Computed values

Calculations on O-vacancy defect in an a-In-Zn-O film composition of In:Zn = 1:1 (atomic) (model 4 (162 atoms/cell)) with HSE06 (relaxed in HSE06) (remark: a learned potential made the glass; not checked against measurements; the RPA puts such levels lower in energy) yield an Ec − E(+2/0), lowest-energy site for each charge state of -0.31 eV.
With scalar-relativistic ωB97M-V, we obtain for the isolated neutral Al–Sc diatomic system (state: lowest found, energy reference: free atoms) (remark: not checked against measurements) a V(r = 0.45 Å) of 859.5 eV, a V(r = 0.5 Å) of 634.4 eV, a V(r = 0.6 Å) of 373.2 eV, a V(r = 0.7 Å) of 240.2 eV, a V(r = 0.8 Å) of 164.7 eV and a V(r = 0.9 Å) of 113.4 eV.
Calculations on CHCHCC adsorbed on Al-terminated Al3Ta(110) with RPBE//rev-vdW-DF2 (remark: the same calculation in rev-vdW-DF2 missed its lab check) yield an E_f (vs. CH4(g), H2(g)) of 6.59 eV.
Calculations on a Ga atom (bonded to 4 O at 1.82 to 1.86 Å) (the highest in coupling of 3 such) in amorphous In-Ga-Zn oxide (In:Ga:Zn = 1:3:2) (defect-free, quenched sample 7) with HSE06 on r2SCAN geometries (remark: such values missed their lab check; a learned potential made the glass) yield a ⁷¹Ga quadrupolar coupling constant C_Q of 11.6 MHz.